At the r2SCAN level, Ga3 Pd2 in No. 164 shows a mean density of states in a window of roughly ±0.2 eV centred on EF of 0.268 states/eV per atom. According to HISS+SOC, Rh1 Sr1 Zn1 in No. 74 has a mean density of states in a window of roughly ±0.2 eV centred on EF of 0.313 states/eV per atom. According to r2SCAN+SOC, Cu1 Pd1 Sc1 in No. 107 has a mean density of states in a window of roughly ±0.2 eV centred on EF of 0.578 states/eV per atom and a ⟨vF⟩ of 4.260 10⁵ m/s. At the rVV10+SOC level, CsCl-type nickel monoaluminide shows a mean density of states in a window of roughly ±0.2 eV centred on EF of 0.434 states/eV per atom and a ⟨vF⟩ of 6.775 10⁵ m/s. According to LDA, Hf2 N1 Si1 in No. 194 has a mean density of states in a window of roughly ±0.2 eV centred on EF of 0.329 states/eV per atom. At the revTPSS level, O1 Sc2 in No. 164 shows a mean density of states in a window of roughly ±0.2 eV centred on EF of 0.935 states/eV per atom and a ⟨vF⟩ of 2.491 10⁵ m/s. According to OFR2, ordered InP0.25Sb0.75 in No. 160 ((0001) plane strained biaxially by -4.5%) has a mean density of states in a window of roughly ±0.2 eV centred on EF of 0.043 states/eV per atom. According to HSE06, Cd1 Sc1 Zn1 Zr1 in No. 139 has a mean density of states in a window of roughly ±0.2 eV centred on EF of 0.619 states/eV per atom. According to LDA, ordered Hf0.25Zr0.25Ti0.5N in No. 25 has a mean density of states in a window of roughly ±0.2 eV centred on EF of 0.282 states/eV per atom. At the HSE06 level, Cu1 Ge4 Ni1 in No. 166 shows a mean density of states in a window of roughly ±0.2 eV centred on EF of 0.286 states/eV per atom, a C11 of 138.0 GPa, a C12 of 79.60 GPa, a C13 of 103.2 GPa, a C33 of 86.61 GPa and a C44 of 13.48 GPa. According to TM, B2 ruthenium monosilicide (shear strain of +3.38% between the [110] and [001] directions) has a mean density of states in a window of roughly ±0.2 eV centred on EF of 0.109 states/eV per atom, a strain energy of 4.200 meV atom⁻¹ and a τ of 3.354 GPa. At the HSE12 level, Au3 Zn1 in No. 123 shows a mean density of states in a window of roughly ±0.2 eV centred on EF of 0.229 states/eV per atom and a ⟨vF⟩ of 12.94 10⁵ m/s. At the PBEsol level, Al3 Cu1 Si2 Y3 in No. 189 shows a mean density of states in a window of roughly ±0.2 eV centred on EF of 0.481 states/eV per atom, a Voigt–Reuss–Hill shear modulus of 63.94 GPa, a Young's modulus (Voigt–Reuss–Hill average) of 156.5 GPa, a C11 of 155.9 GPa, a C12 of 56.52 GPa and a C13 of 63.25 GPa. At the r2SCAN level, Cu1 Ir1 Pt2 in No. 47 shows a mean density of states in a window of roughly ±0.2 eV centred on EF of 1.017 states/eV per atom and a ⟨vF⟩ of 2.990 10⁵ m/s. At the LDA level, Pt1 S1 Sn1 Te3 in No. 156 ([11-20] axis strained uniaxially by +1%) (remark: doubtful: it relaxed to a cell whose proportions differ from the given one's by over 8%) shows a mean density of states in a window of roughly ±0.2 eV centred on EF of 0.454 states/eV per atom, a strain energy of 0.421 meV atom⁻¹ and a tension-positive uniaxial stress of 0.653 GPa. At the HSE06 level, Ni1 Rh5 in No. 123 shows a mean density of states in a window of roughly ±0.2 eV centred on EF of 0.842 states/eV per atom, a Voigt–Reuss–Hill shear modulus of 160.7 GPa, a Young's modulus (Voigt–Reuss–Hill average) of 404.2 GPa, a C11 of 506.2 GPa, a C12 of 133.3 GPa and a C13 of 202.0 GPa. According to r2SCAN+SOC, ordered Ba0.5Sr0.5PtGe3 in No. 38 ([001] axis strained uniaxially by -0.5%) has a mean density of states in a window of roughly ±0.2 eV centred on EF of 0.307 states/eV per atom, a strain energy of 0.176 meV atom⁻¹ and a tension-positive uniaxial stress of -0.551 GPa. According to AM05, Ti2ZnN MAX phase has a mean density of states in a window of roughly ±0.2 eV centred on EF of 0.546 states/eV per atom. According to LDA, YCu4Al in F-43m (on the lattice of ScCu4Al) has a mean density of states in a window of roughly ±0.2 eV centred on EF of 0.159 states/eV per atom. At the TM level, Au1 Hf2 Nb1 in No. 123 shows a mean density of states in a window of roughly ±0.2 eV centred on EF of 0.929 states/eV per atom and a ⟨vF⟩ of 4.212 10⁵ m/s. According to r2SCAN, TiPtAl5 in P4/mmm has a mean density of states in a window of roughly ±0.2 eV centred on EF of 0.439 states/eV per atom. At the r2SCAN level, Al1 Pd2 Y1 in No. 194 (shear strain of +2.25% between the [11-20] and [1-100] directions) shows a mean density of states in a window of roughly ±0.2 eV centred on EF of 0.547 states/eV per atom, a strain energy of 0.979 meV atom⁻¹ and a τ of 0.756 GPa. At the AM05 level, Ni4Ag in R-3m shows a mean density of states in a window of roughly ±0.2 eV centred on EF of 1.525 states/eV per atom, a spin polarisation in the vicinity of the Fermi level of -76.06 % and a max. atomic spin moment ms of 0.656 μ_B. At the vdW-DF3-opt1 level, C1 Nb1 V2 in No. 63 shows a mean density of states in a window of roughly ±0.2 eV centred on EF of 0.520 states/eV per atom. At the PBEsol level, tantalum trialuminide (TaAl3) in No. 123 shows a mean density of states in a window of roughly ±0.2 eV centred on EF of 0.397 states/eV per atom, a ⟨vF⟩ of 6.100 10⁵ m/s, a Voigt–Reuss–Hill shear modulus of 44.37 GPa, a Young's modulus (Voigt–Reuss–Hill average) of 117.9 GPa, a C11 of 262.2 GPa and a C12 of 59.72 GPa. According to PBEsol, Al1 Cu1 Nb1 W1 in No. 25 has a mean density of states in a window of roughly ±0.2 eV centred on EF of 0.709 states/eV per atom, a ⟨vF⟩ of 2.998 10⁵ m/s, a polarization-averaged intraband plasma energy of 4.127 eV and a mean ρ0 × λ over crystal directions of 11.47 10⁻¹⁶ Ω m². According to LDA, Pd1 Si2 in No. 140 has a mean density of states in a window of roughly ±0.2 eV centred on EF of 0.359 states/eV per atom. According to LDA, B19 WIr in No. 51 (under biaxial strain of +1.6% in the (001) plane, other dimensions fixed) has a mean density of states in a window of roughly ±0.2 eV centred on EF of 0.613 states/eV per atom, a ⟨vF⟩ of 5.880 10⁵ m/s, a strain energy of 20.00 meV atom⁻¹ and an average of the two in-plane principal stresses (tension taken as positive) of 13.54 GPa. According to r2SCAN+SOC, C1 N3 Nb4 in No. 38 has a mean density of states in a window of roughly ±0.2 eV centred on EF of 0.395 states/eV per atom. According to r2SCAN, Hf1 Pt1 Ru1 Sc1 in No. 216 has a mean density of states in a window of roughly ±0.2 eV centred on EF of 0.676 states/eV per atom, a ⟨vF⟩ of 4.831 10⁵ m/s, a polarization-averaged intraband plasma energy of 5.436 eV and a mean ρ0 × λ over crystal directions of 9.959 10⁻¹⁶ Ω m². According to r2SCAN+SOC, CsCl-type MnPd (remark: not the ground state) has a mean density of states in a window of roughly ±0.2 eV centred on EF of 0.514 states/eV per atom, a max. atomic spin moment ms of 4.143 μ_B and a largest magnitude of the atomic orbital moment μL of 0.024 μ_B. Measurements on MnPd (P4/mmm) find an ordered moment of 4.4 μB (for Mn, neutron diffraction). According to WC, BaCa4Mg in P4/mmm has a mean density of states in a window of roughly ±0.2 eV centred on EF of 1.321 states/eV per atom.